Q: What does r²SCAN+rVV10 give for CsLiHgBr4 (P21/m)?
A: The electron DOS mass mde is 0.59 mₑ, the effective density of states at the conduction band edge at 300 K is 1.1e+19 cm⁻³, the energy offset of the second conduction band from the first is 0.47 eV, the hole mass is 1.3 mₑ, the hole density-of-states effective mass is 2.5 mₑ and the Nv at 300 K is 9.8e+19 cm⁻³.

Q: What does DFT-r2SCAN give for CaRhAlSi2 (I-4m2)?
A: The density of states at the Fermi level is 0.25 per eV per atom.